Simulation summary

ωB97X-D3(BJ) run on transition state of the gas-phase oxygen transfer Ir(hfac)(CO)2 + N2O → IrO(hfac)(CO)2 + N2, singlet path, step 2 of 2; hfac: hexafluoroacetylacetonate finished: magnitude of the imaginary vibrational frequency = 719 cm^-1, Σq_Hirshfeld (atoms of reactant 1) = 0.20 e
ωB97X-D3(BJ) run on transition state of the gas-phase oxidative addition Rh(acac) + HF → RhH(acac)F, triplet path; acac: acetylacetonate finished: magnitude of the imaginary vibrational frequency = 1055 cm^-1, Σq_Hirshfeld (atoms of reactant 1) = 0.21 e, integrated spin density on the atoms of reactant 1 = 1.97
ωB97X-D3(BJ) run on transition state of the gas-phase oxidative addition Ir(EtCp)(CO) + SiH2Cl2 → IrH(SiHCl2)(EtCp)(CO), triplet pathway finished: magnitude of the imaginary vibrational frequency = 44 cm^-1, Σq_Hirshfeld (atoms of reactant 1) = 0.20 e, integrated spin density on the atoms of reactant 1 = 1.80
ωB97X-D3(BJ) run on the transition state of the gas-phase ligand exchange B(CH2CH3)2(CH3) + Zn(C2H5)2 → B(CH2CH3)3 + Zn(C2H5)(CH3), singlet path, step 1 of 2 finished: magnitude of the imaginary vibrational frequency = 199 cm^-1, Σq_Hirshfeld (atoms of reactant 1) = -0.15 e
ωB97X-D3(BJ) run on gas-phase protonolysis TS for B(CH3)(OCH3)2 + CH3OH → B(OCH3)3 + CH4, on the singlet potential energy surface finished: magnitude of the imaginary vibrational frequency = 1436 cm^-1, B–H bond length (additional bond between the reactants) = 1.52 Å, B–H Mayer BO (additional inter-reactant bond) = 0.16, Σq_Hirshfeld (atoms of reactant 1) = -0.12 e
ωB97X-D3(BJ) run on transition structure for formation of RuH(O)F3 and SiF(CH3)3 via gas-phase ligand exchange of RuOF4 with SiH(CH3)3, on the singlet potential energy surface finished: magnitude of the imaginary vibrational frequency = 182 cm^-1, Ru–Si bond length (additional bond between the reactants) = 3.07 Å, Ru–Si Mayer BO (additional inter-reactant bond) = 0.18, Σq_Hirshfeld (atoms of reactant 1) = -0.19 e
ωB97X-D3(BJ) run on gas-phase protonolysis TS for RuCl4 + CH3CH(CH3)OH → Ru(CH3CH(CH3)O)Cl3 + HCl, on the singlet potential energy surface finished: magnitude of the imaginary vibrational frequency = 987 cm^-1, Σq_Hirshfeld (atoms of reactant 1) = -0.17 e
ωB97X-D3(BJ) run on transition state of the gas-phase protolysis Ru(Me-amd)2(CO)2 + N2H4 → Ru(Me-amd)(NH2NH)(CO)2 + HMe-amd, singlet path; HMe-amd: N,N'-dimethylacetamidine, Me-amd: N,N'-dimethylacetamidinate finished: magnitude of the imaginary vibrational frequency = 698 cm^-1, Σq_Hirshfeld (atoms of reactant 1) = 0.08 e